DFT results

With r2SCAN with semicore states, we obtain for an In atom (bonded to 6 O at 2.14 to 2.34 Å) in amorphous InGaZnO4 of low density (5.53 g/cm³) (defect-free, quenched sample 1) (remark: such values missed their lab check, which had only other elements; a learned potential made the glass) a quadrupole coupling C_Q of ¹¹⁵In of -180 MHz.